Simulation summary

As3 Ba3 Sr1 (P2<sub>1</sub>3) / r2SCAN+rVV10 / absolute value of eQV_zz/h at the arsenic nucleus: 22.2 MHz / highest-frequency As NQR line: 12.3 MHz
Pd7Ge2Bi (I4/mmm) / r²SCAN / absolute value of eQV_zz/h at the bismuth nucleus: 40.4 MHz / highest-frequency Bi NQR line: 6.73 MHz